Calculated properties

Li3InSc8Ni4 (No. 139) by DFT-PBEsol => volume per atom 18 Å^3/atom